## gaseous ZrF2(OH), name: difluoro(hydroxo)zirconium
CCSD(T)//ωB97X-D3(BJ) results
remark: not checked against measurements
vertical ionization potential: 7.60 eV
IP_ad: 7.37 eV
electron affinity (vertical): 0.78 eV
AEA: 0.85 eV
negative-ion vertical detachment energy: 1.15 eV

## gaseous VH, name: vanadium monohydride
r²SCAN-D4//ωB97X-D3(BJ) results
remark: not checked against measurements
vertical ionization potential: 7.26 eV
IP_ad: 7.25 eV
electron affinity (vertical): 0.42 eV
AEA: 0.44 eV
negative-ion vertical detachment energy: 0.46 eV